First-principles data

formula, space group, system, theory, result
Ag9NiTa2, #123, lattice parameters set to Ta2Pt9Ni values, HISS, density of states N(E) averaged over approximately E_F ± 0.4 eV 0.360 states/eV per atom; electron spin polarization in an energy window around E_F -15.57 %
C5Mo3VW, #38, "under uniaxial strain of +2% in the [001] direction, other dimensions fixed", r2SCAN, density of states N(E) averaged over approximately E_F ± 0.2 eV 0.376 states/eV per atom; E_strained − E_unstrained 7.219 meV atom⁻¹; longitudinal stress in uniaxial tension (+) or compression (−) 11.47 GPa
BeCd6Se5Te2, #160, -, HSE06, ρ 5.478 g/cc; mean nearest-neighbor separation 2.601 Å; length of lattice vector a 4.329 Å; c-axis length 74.73 Å; mean distance d_avg of the 4 nearest atoms from the Be site 2.502 Å
C2H4O2SSe, #7, under uniaxial strain of -3% in the [010] direction, HSE06+BSE, lowest direct exciton binding energy 1.957 eV; refractive index at λ = 589 nm from the Bethe–Salpeter equation 1.886